Task: estimate the harmonic transition-state theory on RPBE//rev-vdW-DF2 result for the reaction Mo((CH3)3CNH)(NH2)* → Mo((CH3)3CNH)(NH)* + H* on Mo/N-terminated β-Mo2N(001).
Answer: log10 of the backward rate constant in s⁻¹ (300 °C, per site at unit coverages) 1.8

Q: What does harmonic transition-state theory on r2SCAN+rVV10//rev-vdW-DF2 give for the reaction CCHCHCHC* → CCHCHCC* + H* on Al/Co-terminated CoAl(110) (remark: the same calculation in rev-vdW-DF2 missed its lab check on barriers; the slab's lower magnetic state isn't used)?
A: The log10 of the backward rate constant in s⁻¹ (300 °C, per site at unit coverages) is -0.9.

Q: What does harmonic transition-state theory on rev-vdW-DF2 give for the reaction IrF* → Ir* + F* on Ir(211) precovered with 7.3 CO per nm² (in-plane cell area 1.09 nm²) (remark: this method missed its lab check on clean surfaces' barriers; the layer rearranges into a lower form than its reference; the layer has a lower arrangement that the search missed)?
A: The log10 of the backward rate constant in s⁻¹ (300 °C, per site at unit coverages) is 10.8.

Q: What does harmonic transition-state theory on optB88-vdW//rev-vdW-DF2 give for the surface step AlH$_2$(N(CH$_3$)$_2$)* → AlH(N(CH$_3$)$_2$)* + H* on the Mo(110) surface (remark: the same calculation in rev-vdW-DF2 missed its lab check on barriers; a bond is so stretched that an adsorbate may be little more than its pieces)?
A: The log10 of the backward rate constant in s⁻¹ (300 °C, per site at unit coverages) is 10.5.

Q: What does harmonic transition-state theory on optB88-vdW//rev-vdW-DF2 give for the reaction Al(acac)(CH3)* → Al(acac)* + CH3* on Al-terminated θ-CuAl2(001) (acac: acetylacetonate) (remark: the same calculation in rev-vdW-DF2 missed its lab check on barriers; the surface itself rearranges)?
A: The log10 of the backward rate constant in s⁻¹ (300 °C, per site at unit coverages) is 6.0.

Task: estimate the harmonic transition-state theory on RPBE//rev-vdW-DF2 result for cleavage of CH$_3$C(CH$_2$)NCHCNC* into CH$_3$C(CH$_2$)NCHC* and CN* on δ-Ni$_2$Si(100) terminated by Ni (axis convention b < a < c) (remark: the surface itself rearranges).
Answer: log10 of the backward rate constant in s⁻¹ (300 °C, per site at unit coverages) 3.4

Q: What does harmonic transition-state theory on optB88-vdW//rev-vdW-DF2 give for SiI(ads) + H(ads) → HI(ads) + Si(ads) on Si-terminated NbSi$_2$(10$\bar{1}$2) (remark: the same calculation in rev-vdW-DF2 missed its lab check on barriers; the saddle is mainly another motion than the bond's breaking)?
A: The log10 of the backward rate constant in s⁻¹ (300 °C, per site at unit coverages) is 8.9.

Q: What does harmonic transition-state theory on rev-vdW-DF2 give for the reaction Ru(PhEt)(chd)* → Ru(chd)* + PhEt* on Ru(10-15) (PhEt: ethylbenzene, chd: 1,3-cyclohexadiene) (remark: this method missed its lab check on barriers; the barrier may be too low, as DFT didn't follow the whole path)?
A: The log10 of the backward rate constant in s⁻¹ (300 °C, per site at unit coverages) is 5.9 and the log10 of the reaction probability per collision from the gas (300 °C) is 0.0.

Q: What does harmonic transition-state theory on RPBE//rev-vdW-DF2 give for the dissociation of adsorbed SiBrCl$_3$ into adsorbed SiCl$_3$ and adsorbed Br on the Si-terminated (021) surface of C49-TiSi$_2$ (indexed with a < c < b) (remark: the saddle is mainly another motion than the bond's breaking)?
A: The log10 of the backward rate constant in s⁻¹ (300 °C, per site at unit coverages) is -2.6 and the log10 of the reaction probability per collision from the gas (300 °C) is -14.8.

Q: What does harmonic transition-state theory on rev-vdW-DF2 give for the reaction AlBr* → Al* + Br* on Al-terminated Al3Ta(110) (remark: this method missed its lab check on barriers; the saddle is mainly another motion than the bond's breaking)?
A: The log10 of the backward rate constant in s⁻¹ (300 °C, per site at unit coverages) is 8.5 and the log10 of the reaction probability per collision from the gas (300 °C) is 0.0.

Q: What does harmonic transition-state theory on RPBE//rev-vdW-DF2 give for the reaction SiFI2* → SiI2* + F* on Ni/Si-terminated NiSi(111) (remark: the surface itself rearranges; a bond is so stretched that an adsorbate may be little more than its pieces; no saddle was found on the path)?
A: The log10 of the backward rate constant in s⁻¹ (300 °C, per site at unit coverages) is 4.3.

Q: What does harmonic transition-state theory on RPBE//rev-vdW-DF2 give for the surface step MoI$_4$* + SiI$_3$* → MoI$_3$* + SiI$_4$* on the silicon-terminated (112) face of tetragonal MoSi$_2$ (remark: an adsorbate has partly split; close to its periodic image, so may depend on the cell's size; only an estimate, as no saddle converged)?
A: The log10 of the backward rate constant in s⁻¹ (300 °C, per site at unit coverages) is -9.6.

Q: What does harmonic transition-state theory on RPBE//rev-vdW-DF2 give for the reaction CpH* → (Cp)* + H* on Al/Ni-terminated NiAl(110)?
A: The log10 of the backward rate constant in s⁻¹ (300 °C, per site at unit coverages) is 9.3 and the log10 of the reaction probability per collision from the gas (300 °C) is -11.1.

Task: estimate the harmonic transition-state theory on rev-vdW-DF2 result for the surface reaction SiIOC(CH$_3$)(CHC(CH$_3$)(O))(ads) → acac(ads) + SiI(ads) on IrSi(011) with Si termination (lattice parameters b < a < c) (acac: acetylacetonate) (remark: this method missed its lab check on barriers; an adsorbate has partly split; a much lower path may exist).
Answer: log10 of the backward rate constant in s⁻¹ (300 °C, per site at unit coverages) 9.8

Q: What does harmonic transition-state theory on optB88-vdW//rev-vdW-DF2 give for SiBrCl$_3$(ads) → SiBrCl$_2$(ads) + Cl(ads) on Si-terminated Mo$_3$Si(110) (remark: the same calculation in rev-vdW-DF2 missed its lab check on barriers; DFT didn't follow the whole path)?
A: The log10 of the backward rate constant in s⁻¹ (300 °C, per site at unit coverages) is -0.6 and the log10 of the reaction probability per collision from the gas (300 °C) is -1.2.

Q: What does harmonic transition-state theory on optB88-vdW//rev-vdW-DF2 give for the reaction RuO(OH)* + H* → RuO* + H2O* on Al-terminated RuAl(100) (remark: the same calculation in rev-vdW-DF2 missed its lab check on barriers; a lower path, on which other bonds change too, may exist; a lower minimum than the products' lies just after the saddle; only an estimate, as no saddle converged)?
A: The log10 of the backward rate constant in s⁻¹ (300 °C, per site at unit coverages) is 12.9.

Q: What does harmonic transition-state theory on r2SCAN+rVV10//rev-vdW-DF2 give for Si$_2$H$_6$* → SiH$_3$SiH$_2$* + H* on Rh(111) precovered with 6.0 Cl/nm² (in-plane cell area 1.01 nm²) (remark: the same calculation in rev-vdW-DF2 missed its lab check on clean surfaces' barriers; a bond is so stretched that an adsorbate may be little more than its pieces; an adsorbed state may be short-lived; the saddle has no imaginary mode on a rigid slab; the saddle is mainly another motion than the bond's breaking; the slab's lower magnetic state isn't used)?
A: The log10 of the backward rate constant in s⁻¹ (300 °C, per site at unit coverages) is -17.5.

Q: What does harmonic transition-state theory on optB88-vdW//rev-vdW-DF2 give for Br–H bond cleavage in adsorbed HBr, leaving Br* and H*, on Al$_3$Sc(111) with mixed Al/Sc termination (remark: the same calculation in rev-vdW-DF2 missed its lab check on barriers; the saddle is mainly another motion than the bond's breaking)?
A: The log10 of the backward rate constant in s⁻¹ (300 °C, per site at unit coverages) is -2.9 and the log10 of the reaction probability per collision from the gas (300 °C) is 0.0.

Q: What does harmonic transition-state theory on r2SCAN+rVV10//rev-vdW-DF2 give for the reaction Co(CH3C(O)CHC(CH2)O)(acac)2* → Co(acac)2* + CH3C(O)CHC(CH2)O* on Si-terminated CoSi2(111) (acac: acetylacetonate) (remark: the same calculation in rev-vdW-DF2 missed its lab check on barriers; no saddle, as the path falls straight to the products)?
A: The log10 of the backward rate constant in s⁻¹ (300 °C, per site at unit coverages) is 7.2.

Q: What does harmonic transition-state theory on optB88-vdW//rev-vdW-DF2 give for Zn(C$_2$H$_5$)F* → Zn(C$_2$H$_5$)* + F* on W(110) (remark: the same calculation in rev-vdW-DF2 missed its lab check on barriers; no saddle, as the path falls straight to the products)?
A: The log10 of the backward rate constant in s⁻¹ (300 °C, per site at unit coverages) is 10.9 and the log10 of the reaction probability per collision from the gas (300 °C) is 0.0.

Q: What does harmonic transition-state theory on RPBE//rev-vdW-DF2 give for the bond-breaking step that turns adsorbed AlH$_2$F into adsorbed AlHF plus hydrogen adatom on Al/Rh-terminated RhAl(110) (remark: a bond is so stretched that an adsorbate may be little more than its pieces)?
A: The log10 of the backward rate constant in s⁻¹ (300 °C, per site at unit coverages) is 11.9.

Q: What does harmonic transition-state theory on r2SCAN+rVV10//rev-vdW-DF2 give for *SiBrI$_3$ → *SiBrI$_2$ + *I on t-WSi$_2$(112) (tetragonal phase, Si-terminated) (remark: the same calculation in rev-vdW-DF2 missed its lab check on barriers)?
A: The log10 of the backward rate constant in s⁻¹ (300 °C, per site at unit coverages) is 7.5 and the log10 of the reaction probability per collision from the gas (300 °C) is 0.0.

Q: What does harmonic transition-state theory on optB88-vdW//rev-vdW-DF2 give for the surface reaction Si$_2$H$_6$(a) → SiH$_3$SiH$_2$(a) + H(a) on the Si termination of TiSi(210) (unit cell axes b < c < a) (remark: the same calculation in rev-vdW-DF2 missed its lab check on barriers; the barrier may be far too high, as the path may not begin at the reactant's lowest pose)?
A: The log10 of the backward rate constant in s⁻¹ (300 °C, per site at unit coverages) is 8.0 and the log10 of the reaction probability per collision from the gas (300 °C) is 0.0.

Task: estimate the harmonic transition-state theory on optB88-vdW//rev-vdW-DF2 result for the reaction SiI4* → SiI3* + I* on Co/Si-terminated CoSi(100) (remark: the same calculation in rev-vdW-DF2 missed its lab check on barriers; further bonds break past the saddle).
Answer: log10 of the backward rate constant in s⁻¹ (300 °C, per site at unit coverages) 11.5 and log10 of the reaction probability per collision from the gas (300 °C) 0.0